{"compound": "GaBiS3", "space_group": "No. 11", "method": "PET-OMat-S (machine-learned potential)", "energy of formation [eV per atom]": -0.5}
{"compound": "TaSi4C3Ge2", "space_group": "R3m", "method": "rev-vdW-DF2", "energy of formation [eV per atom]": 0.1}
{"compound": "Sc3BAlN5", "space_group": "No. 8", "method": "DFT (PBE)", "remark": "doubtful: it includes the strain energy of another functional's geometry", "energy of formation [eV per atom]": -1.3}
{"compound": "In4NiBa", "space_group": "No. 51", "method": "DFT (PBE)", "energy of formation [eV per atom]": -0.3}
{"compound": "SeTiO4", "space_group": "No. 65", "method": "DFT (PBEsol)", "energy of formation [eV per atom]": -1.8}
{"compound": "ordered Mg0.75Zn0.25Se", "space_group": "No. 65", "method": "DFT (PBEsol)", "energy of formation [eV per atom]": -1.0}
{"compound": "ordered Hg0.5Zn0.5S0.25Se0.75", "space_group": "No. 6", "method": "DFT (PBEsol)", "energy of formation [eV per atom]": -0.4}
{"compound": "Ni2NCl", "space_group": "P-4m2", "method": "DFT (PBEsol)", "energy of formation [eV per atom]": 0.1}